First-principles data

[r2SCAN meta-GGA] SrInAsO [P6_3mc] (remark: signs depend on the cell's orientation): piezoelectric charge coefficient d15 = 15.9 pC/N, piezoelectric charge coefficient d31 = 3.9 pC/N, piezoelectric charge coefficient d33 = -5.1 pC/N
[r²SCAN+U and HSE06] GaGeMoO6 [P4_2nm] (remark: signs depend on the cell's orientation): piezoelectric charge coefficient d15 = 1.1 pC/N, piezoelectric charge coefficient d31 = 0.6 pC/N, piezoelectric charge coefficient d33 = -1.2 pC/N